| formula | system | theory | remark | Bader charge on Ir in the ground state [e] | Bader charge of Ir with the core hole (hole charge included) [e] | spread of initial-state Ir 4f7/2 binding-energy shifts over like sites (maximum minus minimum) [eV] |
|---|---|---|---|---|---|---|
| adsorbate-free Ir(111) | surface Ir atom (bonded to 9 Ir, and to Ga of the adsorbate; level with the adsorbate-free surface's top heavy atom; one of 2 alike) beside reacted GaCl3 (split into Cl2Ga (on Ir) and Cl (on Ir)), surface coverage 0.98 nm⁻² | r2SCAN on r2SCAN+rVV10 geometries | other products may be lower | -0.23 | -0.37 | 0.07 |